Computed values

ThUAu<sub>4</sub> (space group #191) by r2SCAN -> net magnetic moment μ 0.00 Bohr magnetons per atom